Calculated properties

[HSE12] platinum digermanide [Pnnm], [001] axis strained uniaxially by +1.2%: DOS near E_F (about ±0.2 eV) = 0.245 states/eV per atom, strain energy per atom = 1.269 meV per atom, uniaxial tensile stress (negative in compression) = 1.608 GPa
[r²SCAN-L] cubic BaFeO3 [Pm-3m], +1.2% biaxial strain in the (111) plane: DOS near E_F (about ±0.2 eV) = 0.229 states/eV per atom, spin polarisation in the vicinity of the Fermi level = -5.50 %, largest local spin magnetic moment μ_spin = 3.035 μB, strain energy per atom = 3.164 meV per atom, direction-averaged in-plane stress σ_ip (positive for tension) = 3.799 GPa
[rev-vdW-DF2] AlWNb6 [Pm-3]: DOS near E_F (about ±0.2 eV) = 0.776 states/eV per atom
[vdW-DF3-opt1] Au2In [Cmcm], on the lattice of Li2In: DOS near E_F (about ±0.2 eV) = 0.272 states/eV per atom